1. F-decorated O vacancy near the interface of amorphous ZrO$_2$ on amorphous Al$_2$O$_3$, 0.1 Å into the amorphous Al2O3 from interface 1: HISS (remark: one site in one model; a metastable level in HSE06; includes a wider rearrangement of the stack; involves a charge at which the stack's own anions bond to each other; the same calculation in HSE06 missed its lab check) transition level above valence band of amorphous ZrO2 (+3/+2) 1.38 eV